lead(II) arsenate (Pb3(AsO4)2) (C2) by DFT (PBE) => net spin moment 0.00 μ_B/atom
As2Be2KLi (P4mm) by DFT (r2SCAN) => net spin moment 0.00 μ_B/atom
PbZrO3 (Pnma) by DFT (r2SCAN) => net spin moment 0.00 μ_B/atom
Co2F6He (C2) by r2SCAN+U => net spin moment 0.00 μ_B/atom
EuTaO4 (P2/c) by DFT (r2SCAN) (remark: the magnetic order is undecided) => net spin moment 0.00 μ_B/atom
Sc4Os3Ga5 (Amm2) by DFT (r2SCAN) => net spin moment 0.00 μ_B/atom
PdSiBr7 (P-1) by DFT (r2SCAN) (remark: the magnetic order is undecided) => net spin moment 0.11 μ_B/atom
CoUO4 (Imma) by r2SCAN+U (remark: the magnetic order is undecided) => net spin moment 0.50 μ_B/atom
thallium indium disulfide (TlInS2) (R-3m) by DFT (PBE) => net spin moment 0.00 μ_B/atom
FeLa2NiO6 (P21/c) by r2SCAN+U => net spin moment 0.60 μ_B/atom
NaPt (P63/mmc) by r2SCAN+rVV10 => net spin moment 0.00 μ_B/atom
Fe2Li5O8 (P2) by r2SCAN+U => net spin moment 0.00 μ_B/atom